Computed values

Formula; Symmetry; System; Functional; Remark; Density of states within about 0.4 eV of the Fermi energy [states/eV per atom]
NbWTe4; P-6m2, hexagonal; neutral Li_i center, periodic cell with 24 atoms; r2SCAN+rVV10; doubtful; 0.296